{"formula": "TiV3N", "sg": "P4/mmm", "xc": "HSE06 hybrid DFT", "remark": "doubtful: the cell and its end members may not have kept one structure", "mixing enthalpy with respect to Pm-3m Ti4N and Pm-3m V4N [meV atom⁻¹]": -32.72}